First-principles data

r2SCAN meta-GGA gives CrNa2Sb2S6 (C2/m, No. 12) a nearest neighbours (Cr–S) of 2.42 Å, a nearest neighbours (Sb–S) of 2.64 Å and a nearest neighbours (Na–S) of 2.85 Å.